First-principles data

According to r²SCAN, LaNi2Cu3 [P6/mmm] has a number of electrons in occupied 3d states per Cu atom of 9.7 and an E<sub>F</sub>-referenced center of mass of the occupied Cu 3d partial DOS of -3.26 eV.
According to r²SCAN, the Mg-Ga-Al compound MgGaAl<sub>6</sub> [No. 38] has a number of electrons in occupied 4s states per Ga atom of 1.2, an E<sub>F</sub>-referenced center of mass of the occupied Ga 4s partial DOS of -5.98 eV, a number of electrons in occupied 4p states per Ga atom of 2.3, an E<sub>F</sub>-referenced center of mass of the occupied Ga 4p partial DOS of -4.03 eV, a number of electrons in occupied 3p states per Al atom of 2.1 and an E<sub>F</sub>-referenced center of mass of the occupied Al 3p partial DOS of -4.31 eV.